Q: What does r2SCAN meta-GGA give for monoclinic Hf0.5Zr0.5O2, space group P21/c, doped with terbium (6.25% of cation sites) and containing 1.56% compensating oxygen vacancies (stress-free, one quasi-random Hf15Zr15Tb2O63 cell) (remark: not checked against measurements)?
A: The shortest edge of the pseudocubic cell is 5.171 Å, the middle edge of the pseudocubic cell is 5.212 Å and the longest edge of the pseudocubic cell is 5.341 Å.

Q: What does r2SCAN meta-GGA give for substitutional rhenium on the silicon site (Re_Si) in 4H-SiC (4H polytype, hexagonal (h) Si site, charge +1, 2 unpaired electrons)?
A: The distance from Re to C (the 4 nearest C) is 1.99 Å and the stretching force constant between Re and C (the 4 nearest C) is 15.1 eV/Å².

Task: estimate the HSE06 on r2SCAN+rVV10 geometries result for a bilayer of WSSe (Se-W-S from the bottom) on WSSe (S-W-Se from the bottom) in AbA BcB stacking (under a vertical pressure of 1 GPa, sites lettered from the bottom, anions in capitals) (remark: not checked against measurements).
Answer: valence band maximum relative to the vacuum above (at Γ) -6.022 eV, share of the valence band maximum on layer 1 from the bottom 45 %, share of the valence band maximum on layer 2 from the bottom 55 %, conduction band minimum relative to the vacuum above (at K) -4.059 eV, share of the conduction band minimum on layer 1 from the bottom 100 % and share of the conduction band minimum on layer 2 from the bottom 0.00 %

Q: What does PBE0-D3(BJ) on a saddle from the learned potential OrbMol-v2 give for the gas-phase reaction Ru(C2H5)Cp(CO)2 + HOSiH2OSiH2OH → Ru(OSiH2OSiH2OH)Cp(CO)2 + C2H6 (path: proton relay through the neighboring OH; second reactant: a molecular model of a pair of neighbouring silanols; surface modeled: silica) (remark: not checked against measurements; DFT didn't confirm this saddle; the direct proton transfer may be lower)?
A: The transition-state electronic energy relative to the separated reactants (singlet path, step 2 of 2) is 142.0 kJ/mol.

Q: What does LAK on r2SCAN geometries give for a Ga atom (bonded to 4 O; 3.67 Å from the defect) at an O vacancy holding one H (charge +1; as H on metal; the missing O was bonded to 1 In, 1 Ga and 1 Zn; nearest metals Zn at 1.9 Å, In at 2.2 Å, In at 3.0 Å, Zn at 3.1 Å and Zn at 3.1 Å) in amorphous In-Ga-Zn-O (In:Ga:Zn = 2:1:3) (remark: such values missed their lab check; a learned potential made the glass; includes a lasting rearrangement of the glass; the sign means little, as η is near 1)?
A: The quadrupole coupling C_Q of ⁷¹Ga is 22.2 MHz.

Task: estimate the binary-encounter-Bethe (BEB) theory on G0W0 levels//ωB97X-D3(BJ) result for gaseous Rh(O2CH)2 (name: bis(formato)rhodium) (remark: not checked against measurements).
Answer: total electron-impact ionization cross section at 70 eV 15.7 Å², total electron-impact ionization cross section at 100 eV 16.0 Å², total electron-impact ionization cross section at 200 eV 13.7 Å², total electron-impact ionization cross section at 500 eV 8.56 Å² and total electron-impact ionization cross section at 1000 eV 5.32 Å²

Task: estimate the rev-vdW-DF2 result for the band of the antisymmetric N-H stretch of weakly hydrogen-bonded NH2 bonded to Ga (4 modes per cell) at the reacting site before the step N-H* + HfCl4 → N-HfCl3* + HCl on NH2/H-terminated GaN(10-10) (one NH2 on each surface Ga, one H on each surface N) (1.0 nm² cell) (remark: not checked against measurements).
Answer: infrared intensity (per cell, field normal to the surface) 0.2 km/mol

Task: estimate the r2SCAN meta-GGA result for substitutional hafnium on the aluminum site neighboring substitutional calcium on the aluminum site (Hf_Al–Ca_Al) in α-Al2O3 in R-3c (in its lowest form at each charge) (remark: not checked against measurements).
Answer: relaxation volume (charge -1, Fermi level at the valence band top) 24.3 Å³ and relaxation volume (charge -1, Fermi level at the conduction band bottom) 16.3 Å³

Task: estimate the r2SCAN-D4/SMD//B3LYP-D4 with no outer waters result for the reaction [Sn(C2H4O2)(OH)(H2O)2]⁺ + C2H3O2⁻ ⇌ [Sn(C2H3O2)2(H2O)2] + H2O in water (ligand, in any protonation state: acetate) (remark: the same calculation in ωB97M-V/SMD missed its lab check; the method's mean absolute error on like measurements is 10.1 log units).
Answer: log10 of the binding constant at 25 °C 9.1

Task: estimate the HSE06 hybrid DFT result for substitutional palladium on the aluminum site (Pd_Al) in Al1 N1 (charge -2, spin 1/2, about Cs symmetry, nucleus: N with 3 Al at 1.79 to 1.82 Å and 1 Pd at 2.20 Å, 2.2 Å from the atom with the most spin, mean of 2 alike).
Answer: principal ¹⁴N hyperfine value (smallest in size) 1.02 MHz, principal ¹⁴N hyperfine value (middle in size) 1.30 MHz, principal ¹⁴N hyperfine value (largest in size) 9.20 MHz and core-polarization part of the isotropic ¹⁴N hyperfine coupling -2.25 MHz

Q: What does DD-PBE0 on HSE06 geometries give for N on O's site next to N on O's site in anatase TiO2 in I41/amd (charge -1, spin 1/2, about C1 symmetry, nucleus: O with 3 Ti at 1.93 to 1.99 Å, 2.76 Å from the atom with the most spin) (remark: this charge is never the stable one)?
A: The isotropic ¹⁷O hyperfine coupling a is -8.34 MHz, the axial ¹⁷O hyperfine coupling b (A∥ = a + 2b) is -5.35 MHz, the quadrupole coupling eQVzz/h of ¹⁷O is -0.97 MHz and the net spin on the atom (in its Voronoi cell) is 0.033 electrons.

Q: What does rev-vdW-DF2 give for the reaction SiH3Cl* → SiH2Cl* + H* on Si-terminated tetragonal MoSi2(112) precovered with 4.0 PF3 per nm² (1.24 nm² cell) (remark: this method missed its lab check on clean surfaces' barriers; an adsorbed state may be short-lived; the layer has a lower arrangement that the search missed; the search may have missed a lower arrangement of the layer)?
A: The activation barrier from the adsorbed reactant is 0.50 eV.

Task: estimate the HSE06 hybrid DFT result for an O vacancy with added F near the interface of amorphous La2O3 on amorphous SiO2 (3.1 Å into the amorphous La2O3 from interface 1) (remark: one site in one model).
Answer: net spin moment (charge state +1) 0.00 μB, length of the F atom's shortest bond, to La (charge state +1) 2.338 Å and intrinsic atomic orbital (IAO) charge of the F atom (charge state +1) -0.50 e

Q: What does r2SCAN molecular dynamics give for the recoil ejection of Hf from the surface of fluorinated monoclinic HfO2(001) with 7.6 bridging F per nm² (kick 50° from the outward normal at a random open azimuth to the Hf atom, which has 4 Hf-O and 2 Hf-F bonds to the surface and lies 1.13 Å below the highest atom, 1.06 nm² cell at 0 K, one trajectory after a recoil of 36.23 eV, the departing fragment being the kicked atoms with any ligands that hung on them, less any that have broken away) (remark: may be off, as the trajectory didn't conserve energy well)?
A: The greatest force pulling the departing fragment back is 7.52 eV/Å and the rise of the departing fragment at the greatest force is 2.36 Å.

Q: What does HISS give for a Si dangling bond (backed by three Si, a centre of the Pb family) with N in place of the Si near the interface of SiO2 on a Si(110) substrate (0.8 Å into the Si from interface 2) (remark: one site in one model; not checked against measurements)?
A: The passivation reaction energy (negative if exothermic) exchanging atoms with N2 molecules and Si (Fermi level at mid-gap of Si) is -1.51 eV.

Q: What does r2SCAN meta-GGA give for an O atom (bonded to 2 Ga and 1 Zn; 2.85 Å from the defect) at an O vacancy (charge 0; the missing O was bonded to 2 Ga and 1 Zn; nearest metals Ga at 1.4 Å, Ga at 1.5 Å, Zn at 2.1 Å, Zn at 3.1 Å and Ga at 3.1 Å) in amorphous oxide of Ga and Zn in the atomic ratio 2:1 (remark: such values missed their lab check; a learned potential made the glass)?
A: The quadrupole coupling C_Q of ¹⁷O is 5.14 MHz and the field-gradient asymmetry η is 0.72.

Task: estimate the r2SCAN+rVV10 result for the band of the antisymmetric N-H stretch of hydrogen-bonded NH2 bonded to Si (one mode per cell) at the reacting site after the step N-H* + N-Hf(NH2)3* → (N)2Hf(NH2)2* + NH3 (earlier: HfCl4 binds at N-H and loses Cl as HCl, then NH3 replaces the grafted group's Cl with NH2, releasing HCl (three times)) on β-Si3N4(0001) with 6.0 NH2/nm² and 6.0 NH/nm² (1.5 nm² cell) (remark: such values missed their lab check in r2SCAN+rVV10; the product may have lower forms; rough for a hydrogen-bonded group).
Answer: anharmonic wavenumber (Morse estimate) 3347 cm-1

Task: estimate the GGA-PBEsol result for a 2-atom Pd cluster on bare GaAs(110) (unreacted with the surface) (remark: the same calculation in r2SCAN+rVV10 missed its lab check; an atom lies within the surface).
Answer: energy of the heaped or upright form less the flat-lying form 0.92 eV

Task: estimate the harmonic transition-state theory on RPBE//rev-vdW-DF2 result for the reaction IrCp(CO)2* → IrCp(CO)* + CO* on Ir(111) precovered with 7.4 O per nm² (1.61 nm² cell) (remark: may be too fast, as any rise to the separated fragments isn't counted).
Answer: log10 of the forward rate constant in s⁻¹ (200 °C) 11.8, log10 of the forward rate constant in s⁻¹ (300 °C) 11.9, log10 of the forward rate constant in s⁻¹ (400 °C) 12.0 and log10 of the reaction probability per collision from the gas (300 °C, if the layer doesn't block it) -5.2

Q: What does r2SCAN+rVV10 give for the band of the Si-H stretch of SiH3 bonded to Si (mixed with the Si-H stretch of SiH3 bonded to C; one mode per cell) at the reacting site after the step Si2H6(g) → SiH3* + SiH3* (at the two atoms of one dimer (bare Si and bare C)) on Si(001)-(2×1) slab with the remaining surface sites passivated by hydrogen (2.4 nm² cell) (remark: the product may have lower forms)?
A: The mean length of the stretching bonds is 1.486 Å, the Cartesian force constant between the bond's two atoms (along the bond) is 16.6 eV/Å² and the share of the named motion in the band is 73 %.

Q: What does r2SCAN+rVV10 give for a surface Si atom (bonded to 3 Ge, and to B of the adsorbate; level with the adsorbate-free surface's top heavy atom) beside the adsorbed product of the step Si-H* + BCl3 → Si-BCl2* + HCl on hydrogen-passivated Si0.5Ge0.5(100)-2×1 surface (one H on each dimer atom) (coverage 0.82 per nm²) (remark: one random arrangement of the alloy; the product may have lower forms)?
A: The shortest bond length Si-Ge is 2.39 Å, the longest bond length Si-Ge is 2.45 Å and the bond length Si-B (to the adsorbate) is 2.00 Å.

Q: What does DD-PBE0 on HSE06 geometries give for substitutional osmium on the zirconium site (Os_Zr) in monoclinic ZrO2 (charge +3, spin 1/2, about C1 symmetry, nucleus: O with 1 Os at 1.84 Å and 2 Zr at 2.33 to 2.34 Å, 1.84 Å from the atom with the most spin)?
A: The isotropic ¹⁷O hyperfine coupling a is -6.89 MHz, the axial ¹⁷O hyperfine coupling b (A∥ = a + 2b) is -18.2 MHz, the quadrupole coupling eQVzz/h of ¹⁷O is -5.91 MHz and the net spin on the atom (in its Voronoi cell) is 0.102 electrons.

Q: What does PBE0-D3(BJ) on r2SCAN+rVV10 geometries give for the reaction Si-CH3 + HBr → Si-Br + CH4 of one molecule with one Si-CH3 bond in non-crystalline SiC hydrogenated to 42 at.% H (cell formula Si40C44H60) (at one 1.87 Å bond picked for a low transition state, with the attacked Si bonded to 1 H and 3 C, and the leaving C to 3 H and 1 Si at angles of 107°, 112° and 114° to the bond) (remark: not checked against measurements; the glass is a bond-switching model)?
A: The energy of the molecule beside the bond before it reacts (relative to the free gas and the empty glass) is -0.04 eV.

Q: What does B3LYP-D4/C-PCM give for the intermediate in the aqueous cleavage of the In-O bond of In(OH)2(H2O)-OZn(OH)(H2O)2 (a cluster model of an oxide of In, Ga, Zn or Sn, such as IGZO or ITO) by HF (3 further explicit waters, etchant at 1 mol/L, a path on which the metal first binds the new group; at this point: with the bond whole and a new group other than water on the metal)?
A: The In-O distance (bond to the leaving group) is 2.171 Å, the In-F distance (new bond) is 2.068 Å and the angle between the new bond and the bond to the leaving group is 170 degrees.

Task: estimate the r2SCAN+rVV10 result for Sr/W co-substituted ZrO2 (monoclinic, P21/c) with cation fractions of 6.25% and 6.25%, respectively (stress-free, one quasi-random Zr28Sr2W2O64 cell).
Answer: effective coordination number of O 3.2 and mean bond length of O 2.129 Å

Task: estimate the ωB97M-V//ωB97X-D3(BJ) result for the gas-phase dissociative electron attachment e⁻ + BH(iPr)2 → BH(iPr)⁻ + iPr (remark: not checked against measurements; a ground state's spin is unsure).
Answer: thermochemical threshold energy at 0 K 3.96 eV

Task: estimate the rev-vdW-DF2//r2SCAN+rVV10 result for the reaction MgCl2(THF)* + 2 H* (on O) → Mg vacancy holding 2 H + MgCl2(THF)(g) at a top Mg atom (originally bonded to 5 O) on bare MgO(100) surface (1.41 nm² cell) (remark: not checked against measurements; a state may be metastable).
Answer: desorption energy of the etch product 2.81 eV

Task: estimate the rev-vdW-DF2 result for an ordered monolayer of the phosphonic acid C8H19O3P (R-PO(OH)2 → RPO3H* + ½ H2, R = octyl) on bare Pt(111) (5 molecules per nm², 1 per cell) (remark: this kind of calculation missed its lab check; such changes were mostly too negative; includes a rearrangement of the surface).
Answer: change in work function on coating -2.33 eV

Task: estimate the r2SCAN+rVV10 result for the band of the antisymmetric Mo-N stretch of NH2 bonded to two Mo (2 modes per cell) at the reacting site after the step N2H4 → NH2* + NH2* (N2H4 dissociates at its N-N bond) on clean Mo(110) surface (1.1 nm² cell) (remark: such values missed their lab check in r2SCAN+rVV10; the product may have lower forms).
Answer: harmonic wavenumber of the band's lowest mode 334 cm-1 and harmonic wavenumber of the band's highest mode 341 cm-1

Q: What does DD-PBE0 + transition-state theory with r2SCAN prefactors give for H interstitial in amorphous In-Sn-O (In:Sn = 9:1) (mean over samples) (remark: a learned potential made the glass; the activation energy is too high, to judge by measurements on In-Ga-Zn oxides)?
A: The activation energy of the defect's diffusivity (charge +1, 100 to 400 °C) is 1.16 eV.

Task: estimate the ωB97X-D3(BJ) result for the gas-phase proton-transfer reaction IrF5I + HI → IrF4I2 + HF (remark: a species has a lower, rearranged form).
Answer: reaction entropy at 298 K and 1 bar -3.3 J/(mol K) and zero-point contribution to the reaction enthalpy 3.2 kJ/mol

Task: estimate the r2SCAN+rVV10 result for substitutional boron on the molybdenum site (B_Mo) in 2H-MoTe2 in P63/mmc.
Answer: distance from the B atom to its nearest neighbour, Te (charge +1) 2.24 Å, displacement of the B atom from the lattice site (charge +1) 0.95 Å, distance from the B atom to its nearest neighbour, Te (charge -2) 2.23 Å and displacement of the B atom from the lattice site (charge -2) 0.89 Å